Computed values

rev-vdW-DF2 run on the reaction Hhfac* → hfac* + H* on Rh(111), Hhfac: hexafluoroacetylacetone (enol), hfac: hexafluoroacetylacetonate (remark: this method missed its lab check) finished: reaction barrier measured from the adsorbed reactant = 0.86 eV, transition-state energy referenced to the vapor-phase reactant = -1.04 eV
r2SCAN+rVV10//rev-vdW-DF2 run on reaction Ru(chd)(CO)3* → Ru(cyclo[CH2CHCHCHCHCH])(CO)3* + H* on Ru(0001) precovered with 7.5 NH per nm², 1.59 nm² cell, chd: 1,3-cyclohexadiene (remark: the same calculation in rev-vdW-DF2 missed its lab check on clean surfaces' barriers; a lower path, on which other bonds change too, may exist) finished: reaction barrier measured from the adsorbed reactant = 1.58 eV, transition-state energy referenced to the vapor-phase reactant = -2.02 eV, transition-state destabilization relative to the clean surface, both energies referenced to the gas (positive = less stable) = 1.86 eV
rev-vdW-DF2 run on reaction Si3H8* → SiH3SiH2* + SiH3* on Si-terminated tetragonal MoSi2(112) precovered with 16.9 Si per nm², slab cell with a surface area of 1.24 nm² (remark: this method missed its lab check on clean surfaces' barriers; the surface itself rearranges; the layer rearranges into a lower form than its reference; the layer has a lower arrangement that the search missed; counts from the reactant's rearranged layer) finished: reaction barrier measured from the adsorbed reactant = 0.75 eV, reverse barrier referenced to the products adsorbed separately = 2.14 eV
rev-vdW-DF2 run on the reaction MoCl* → Mo* + Cl* on Mo(111) (remark: this method missed its lab check) finished: reaction barrier measured from the adsorbed reactant = 0.39 eV
r2SCAN+rVV10//rev-vdW-DF2 run on elementary step AlHCl* + * → AlCl* + H* on Ir(111) (remark: the same calculation in rev-vdW-DF2 missed its lab check; a bond is so stretched that an adsorbate may be little more than its pieces) finished: reaction barrier measured from the adsorbed reactant = 0.19 eV
RPBE//rev-vdW-DF2 run on SiCl2N(CH3)2* fragmentation step giving N(CH3)2* + SiCl2* on a NiSi(111) slab with an Ni/Si mixed termination finished: reaction barrier measured from the adsorbed reactant = 0.72 eV
r2SCAN+rVV10//rev-vdW-DF2 run on surface reaction TiF3(ads) → TiF2(ads) + F(ads) on C49-TiSi2(021) with Si termination (lattice parameters a < c < b) (remark: the same calculation in rev-vdW-DF2 missed its lab check; the surface itself rearranges) finished: reaction barrier measured from the adsorbed reactant = 0.77 eV
RPBE//rev-vdW-DF2 run on fragmentation of surface-bound Mo(NH3)I into surface-bound MoI and NH3 on the (001) face of beta-Mo2N terminated by molybdenum and nitrogen finished: reaction barrier measured from the adsorbed reactant = 0.90 eV